- Lu3Si5 on a Si(110) substrate: r2SCAN with HSE06 band edges ΦBn 0.750 eV, ΦBp 0.369 eV
- tetragonal SrWO4(101) on top of tetragonal Bi2O2Se(112): r2SCAN+rVV10 work of separation per unit area 0.733 J/m², shortest film–substrate distance 2.47 Å, dipole-induced potential shift at the interface -0.857 eV
- zinc-blende ZnTe(110) on top of orthorhombic GeSe(001): r2SCAN+rVV10 with HSE06 band edges VBO (ZnTe relative to GeSe) -0.441 eV, CBO (ZnTe relative to GeSe) 0.261 eV
- P63/mmc WS2(0001) on R-3 Te4O9(0001): r2SCAN+rVV10 with HSE06 band edges VBO (WS2 relative to Te4O9) 2.16 eV, CBO (WS2 relative to Te4O9) 0.0419 eV
- monoclinic Ga2O3(100) on top of tetragonal AlGaAs2(100) [zincblende (110)]: r2SCAN+rVV10 with HSE06 band edges VBO (Ga2O3 relative to AlGaAs2) -3.36 eV, CBO (Ga2O3 relative to AlGaAs2) -0.938 eV
- NiSi2 (space group Fm-3m): DFT-r2SCAN formation energy per atom -0.35 eV atom⁻¹ [measured: formation enthalpy = -94.2 kJ/mol (298 K)]
- cubic ErSb(100) on a cubic ZnS(100) substrate: r2SCAN+rVV10 with HSE06 band edges (remark: this method failed a lab check: a barrier's change between two metals on one substrate; 4f levels left out) ΦBn 1.48 eV, ΦBp 1.92 eV
- cubic KMgF3(110) on top of tetragonal AlGaAs2(100) [zincblende (110)], lattice match 2: r2SCAN+rVV10 with HSE06 band edges VBO (KMgF3 relative to AlGaAs2) -6.98 eV, CBO (KMgF3 relative to AlGaAs2) 1.07 eV